First-principles data

formula, space group, case, method, distance between Re and its nearest neighbor Te in the +1 charge state [Å], displacement of Re from the lattice site in charge state +1 [Å], distance between Re and its nearest neighbor Te in the 0 charge state [Å], displacement of Re from the lattice site in charge state 0 [Å]
rhombohedral bismuth telluride, #166, Re incorporated on the Bi sublattice, HSE06, 2.74, 0.28, 2.73, 0.30